Compound	Space group	System	Functional	Remark	Specific surface energy [J/m²]
WTa3N4	No. 44	(100) face, 5.8 Å thick film	MACE-MPA-0 (machine-learned potential)	-	2.26
Al2CO (aluminium monoxycarbide)	No. 187	(11-20) face, 3.5 Å thick film	r²SCAN+rVV10	doubtful: it includes the strain energy of another functional's geometry	1.44
ordered Mg0.2Zn0.8S	No. 82	(100) face, 17.1 Å thick film	MACE-MPA-0 (machine-learned potential)	-	0.83
ordered In0.5Ga0.5As0.5Sb0.5	No. 160	(11-20) face, 6.6 Å thick film	PET-OMAD-S (machine-learned potential)	-	0.41
Li2ClF	P4/mmm	(110) surface, 4.8 Å film	SevenNet-l3i5 (machine-learned potential)	doubtful: the cells may differ in a second way, such as a distortion that only some of them made, so their differences needn't come from the stated change	-0.08
CrZrCN	No. 156	(11-20) face, 7.6 Å thick film	DFT-PBEsol	-	1.49
InCsI2	No. 164	(10-10) face, 9.0 Å thick film	DFT-PBE	-	0.07
ordered PbS0.5Se0.25Te0.25	No. 160	(11-20) face, 8.8 Å thick film	DFT-PBE	-	0.22
InGaNAs	R3m	(11-20) surface, 7.4 Å film	PW91	doubtful: it includes the strain energy of another functional's geometry	0.51
rock-salt lead monoselenide	-	(110) face, 8.7 Å thick film	PET-OMAD-S (machine-learned potential)	-	0.33
Pt2Ga3	P-3m1	(0001) surface, 5.2 Å film	WC	doubtful: it includes the strain energy of another functional's geometry	1.10
Hf4ZrN5	Immm	(010) surface, 4.5 Å film	DFT-PBEsol	doubtful: it includes the strain energy of another functional's geometry	1.85
PdCo2Si6	P-3m1	(10-10) surface, 9.8 Å film	optB86b-vdW	doubtful: it includes the strain energy of another functional's geometry	1.84
Pb2SeTe	R-3m	(11-20) surface, 4.4 Å film	DFT-r2SCAN	doubtful: it includes the strain energy of another functional's geometry	0.22
In3NAs2	No. 119	(100) face, 4.1 Å thick film	PET-MAD-S 1.6 (machine-learned potential)	-	0.46
NiMg	Pm-3m	(110) surface, 6.4 Å film	SevenNet-l3i5 (machine-learned potential)	-	1.06
corundum-type dititanium trioxide	-	(0001) face, 9.3 Å thick film	DFT-PBE	doubtful: it includes the strain energy of another functional's geometry	1.59
Al2SiO5	No. 63	(001) face, 9.1 Å thick film	DFT-PBEsol	-	1.35
In8CuAu	No. 21	(010) face, 17.9 Å thick film	PET-MAD-S 1.6 (machine-learned potential)	-	0.52
ordered Hf0.5Ti0.5O2	No. 5	(100) face, 4.8 Å thick film	DFT-PBEsol	-	0.84
ZrHfCN	No. 160	(11-20) face, 8.1 Å thick film	DFT-PBE	doubtful: it includes the strain energy of another functional's geometry	3.10
Si2CGe	P3m1	(11-20) surface, 8.5 Å film	DFT-PBE	doubtful: it includes the strain energy of another functional's geometry	0.20
c-boron nitride	-	(110) face, 15.3 Å thick film	DFT-PBEsol	-	3.17
MgCaTe2	No. 156	(11-20) face, 7.1 Å thick film	PET-OMAD-S (machine-learned potential)	-	0.31